Calculations on CCHCHCHCHC/Mo(110) with rev-vdW-DF2 yield a d_min(C–Mo), adsorbate C to surface Mo of 2.06 Å, a d_min(H–Mo), adsorbate H to surface Mo of 2.06 Å, a d_max(C-C) within the adsorbate of 1.46 Å and a carbon–hydrogen bond length in the adsorbate of 1.15 Å.